Calculated properties

With r2SCAN+rVV10, we obtain for the reaction P-O + HBr → P-Br + H-O of one molecule with one P-O bond in Si$_{32}$P$_{4}$O$_{74}$ model of phosphosilicate glass with one phosphorus atom per eight silicon atoms (at one 1.58 Å bond picked for a low transition state and for a low product, with the attacked P bonded to 4 O, and the leaving O to 1 P and 1 Si at an angle of 143° to the bond, in the product) (remark: the glass is a bond-switching model) a Bader charge on the attacked P atom of 3.33 e, a QTAIM charge of the leaving O atom of -1.48 e, a q$_{Bader}$(Br of the molecule) of -0.38 e and an atoms-in-molecules (AIM) net charge of the transferred hydrogen of 0.68 e.